* CuAu-I GaAlAs2, Cu dopant on a Ga site, ordered alloy: r2SCAN meta-GGA (remark: this charge state isn't settled) minimum Cu–As interatomic distance in charge state 0 2.37 Å, copper displacement from the lattice site in the 0 charge state 0.03 Å